[one-shot HSE06 on r2SCAN+rVV10 orbitals and geometries] slab model of the orthorhombic Pca21 ZrO2 (001) surface (free-standing, 6 cation layers), polar axis c, 1×2 cell, with 2 × (OH⁻ added on the positive face and H⁺ added on the negative face), doped with 1 Sr for Zr and 1 O vacancy per 53 Å² cell, dopants in the middle layers (remark: not checked against measurements): dopant solution energy (rocksalt SrO consumed, monoclinic ZrO2 formed) = -0.077 eV per Sr